{"compound": "Q³ α-cristobalite SiO2(101) surface (4.9 SiOH nm⁻²)", "system": "gain peak (mostly the antisymmetric deformation of CH3 bonded to Hf) in the infrared difference spectrum (after less before, reacting groups only, field normal to the surface, 20 cm-1 line width) of the step O-H* + Hf(MeCp)2Me(OMe) → O-Hf(MeCp)Me(OMe)* + MeCpH, cell area 1.6 nm²", "method": "r²SCAN+rVV10", "remark": "not checked against measurements; the product may have lower forms", "infrared intensity gained (per cell, as that of one line of the same height) [km/mol]": 2.3}